DFT results

Formula & Space group & Case & Method & Remark & Result \\
\hline
an extra Ir atom in amorphous GeSe2 & - & mean over cells' lowest sites & DD-PBE0 on r2SCAN geometries & not checked against measurements; a learned potential made the glass; the guest binds to a flaw of the glass in some cells; inside a band & (2+/1+) charge transition level above the VBM -0.12 eV \\
amorphous In-Ga-Zn oxide (In:Ga:Zn = 2:1:3) & - & O atom (neighbours Ga at 1.84 Å (which has 4 O), Zn at 2.00 Å (5 O), Zn at 2.05 Å (4 O), Ga at 2.14 Å (5 O)), defect-free, quenched sample 7, 1 eV broadening, energy scale calibrated to ZnO's measured peak & r2SCAN with a full core hole & not checked against measurements; a learned potential made the glass & oxygen K-edge photoabsorption cross section at peak 1 of 2 0.79 Mb; O K-edge XAS intensity at the top of peak 2 of 2 (as a cross section) 1.03 Mb \\
wurtzite BeO & P63mc & Pt on Be's site & DD-RSH-CAM & spin-orbit coupling matters here, and is left out; less sure for a partly filled d or f shell; the host's gap may be too wide & (1-/2-) charge transition level above the VBM 7.51 eV; (1-/2-) charge transition level below the CBM 4.15 eV; (2-/4-) charge transition level above the VBM 9.73 eV; (2-/4-) charge transition level below the CBM 1.94 eV \\
adsorbate-free hexagonal La$_{2}$O$_{3}$(0001) surface & - & ligand transfer O* + SOCl2 → O-SOCl* + Cl*, which hands Cl to a top La atom (originally bonded to 6 O), surface area of 1.20 nm² per cell & r2SCAN+rVV10 & - & Bader charge of the reacting La atom at the transition state 2.09 e; Bader charge of the reacting O atom at the transition state -1.24 e; Bader charge of the reacting S atom at the transition state 1.86 e; Bader charge of the reacting Cl atom at the transition state -0.45 e \\
indium gallium zinc oxide (InGaZnO$_{4}$) & P2/m & lithium–aluminum defect pair ($\mathrm{Li_{Zn}}$–$\mathrm{Al_{Zn}}$), Ga and Zn ordered in rows, charge +1, spin 1/2, about C1 symmetry, nucleus: In with 6 O at 2.15 to 2.26 Å, 3.12 Å from the atom with the most spin & PBEsol on HSE06 geometries & the isotropic part lacks core polarization & Fermi contact hyperfine parameter a of ¹¹⁵In -19.2 MHz; axial component of the ¹¹⁵In hyperfine tensor, (A∥ − a$_{iso}$)/2 -0.35 MHz \\
reaction Ni(PF$_{3}$)$_{4}$* → Ni(PF$_{3}$)$_{3}$* + PF$_{3}$* on Ni/Si-terminated NiSi(111) precovered with 3.9 CH$_{3}$ per nm² & - & in-plane cell area 1.54 nm² & harmonic transition-state theory on rev-vdW-DF2 & this method missed its lab check on clean surfaces' barriers; the barrier may be too high, as the path starts above the reactants' lowest state; may be too fast, as any rise to the separated fragments isn't counted & lg(k$_{fwd}$/s⁻¹) at 200 °C -2.8; lg(k$_{fwd}$/s⁻¹) at 300 °C -0.3; lg(k$_{fwd}$/s⁻¹) at 400 °C 1.5; base-10 logarithm of the reaction probability per incident gas molecule at 300 °C, if not blocked by the layer -13.5 \\
magnesia (MgO) & Fm-3m & titanium–fluorine defect pair ($\mathrm{Ti_{Mg}}$–$\mathrm{F_{O}}$), charge +1, spin 1, about C4v symmetry, nucleus: F with 5 Mg at 2.10 to 2.22 Å and 1 Ti at 2.24 Å, part of the defect, 2.24 Å from the atom with the most spin & r2SCAN on HSE06 geometries & in a test radical the isotropic part was over 25% off the all-electron value & ¹⁹F isotropic hfc constant 22.6 MHz; anisotropic ¹⁹F hyperfine constant b (A∥ = a + 2b) -8.28 MHz \\
slab model of the orthorhombic Pca21 ZrO$_{2}$ (010) surface (free-standing, 6 cation layers) & - & biaxially strained by -3%, bare surfaces, polar axis [001] & one-shot HSE06 on r2SCAN+rVV10 orbitals and geometries & not checked against measurements; it may have no barrier to the lower form; only metastable & surface energy σ (mean of both faces, relative to the equally strained crystal) 1.7 J/m²; ΔE vs. unstrained bulk m-phase (P21/c) 593.2 meV per cation \\
monoclinic HfO2 & P21/c & S on O's site next to W on Hf's site, charge 0, spin 1, on the O site with 3 Hf at a mean 2.08 Å, about C1 symmetry, nucleus: Hf with 6 O at 2.03 to 2.25 Å and 1 S at 2.53 Å, 3.49 Å from the atom with the most spin & PBEsol on HSE06 geometries & hardly checked against measurements for such a metal; the isotropic part lacks core polarization & ¹⁷⁷Hf isotropic hyperfine parameter a$_{iso}$ 18.0 MHz; axial part (A∥ − A$_{iso}$)/2 of the ¹⁷⁷Hf hyperfine tensor 0.72 MHz \\
non-polar orthorhombic (Pbcn) HfO2 with Se on 3.12% of the anion sites & - & relaxed lattice, Hf$_{32}$O$_{62}$Se$_{2}$ simulation cell & r2SCAN & not checked against measurements & shortest cell edge in the pseudocubic setting 4.965 Å; length of the middle pseudocubic axis 5.247 Å; maximum pseudocubic lattice parameter 5.756 Å \\
monoclinic arsenic(III) selenide & - & oxygen interstitial & DD-RSH-CAM & a lower state may be missing; the guest may have taken a host atom's site; this method missed its lab check & (2+/0) charge transition level above the VBM 0.44 eV; (2+/0) charge transition level below the CBM 1.72 eV \\
zinc-blende SiGe & F-43m & vacancy of Ge next to interstitial O, an ordered alloy, charge 0, C2v symmetry, local vibrational mode: the 2nd highest of 5, mostly of atoms other than the defect's O & r2SCAN & - & change in harmonic vibrational frequency upon ¹⁸O labeling of the ¹⁶O atom of the defect -2.6 cm-1 \\
an SnS-type monolayer of PbGeSe2 (Ge and Se above, Pb and Se below) & - & uniform polarization reversal at fixed lattice & r2SCAN+rVV10 & not checked against measurements & polarization switching barrier 152.78 meV per 4-atom cell \\
β-Si$_{3}$N$_{4}$(0001) (NH$_{2}$: 6.0 nm⁻², NH: 6.0 nm⁻²) & - & band of the antisymmetric N-H stretch of NH2 bonded to Hf (3 modes per cell) at the reacting site before the step N-H* + N-Hf(NH2)3* → (N)2Hf(NH2)2* + NH3 (earlier: HfCl4 binds at N-H and loses Cl as HCl, then NH3 replaces the grafted group's Cl with NH2, releasing HCl (three times)), in-plane cell area of 1.5 nm² & rev-vdW-DF2 & not checked against measurements & I$_{IR}$ per cell (E ⊥ surface) 0.1 km/mol \\
wurtzite gallium(III) nitride & - & fluorine–calcium defect pair ($\mathrm{F_{i}}$–$\mathrm{Ca_{Ga}}$), charge -1, spin 1/2, about C1 symmetry, nucleus: Ga with 4 N at 1.95 to 2.04 Å and 1 F at 2.00 Å, 2.04 Å from the atom with the most spin & r2SCAN on HSE06 geometries & - & C$_{Q}$(⁶⁹Ga) 22.5 MHz; Voronoi spin population of the atom -0.006 electrons \\
AlH(CH$_{3}$)/Al-terminated Al$_{3}$Ta(110) with an F precoverage of 17.2 nm⁻² & - & in-plane cell area 1.4 nm² & rev-vdW-DF2 & the surface itself rearranges; the layer rearranges into a lower form than its reference; an adsorbed state may be short-lived; the layer has a lower arrangement that the search missed; may include a further rebuilding of the surface; the layer is metastable & shortest Al–Ta bond length between adsorbate and surface 2.88 Å; shortest Al(adsorbate)–Al(surface) bond length 2.90 Å; shortest H–Al bond length between adsorbate and surface 1.80 Å; shortest H–Ta bond length between adsorbate and surface 1.85 Å; r(Al–C) within the adsorbate 1.97 Å; r(C–H) within the adsorbate 1.10 Å \\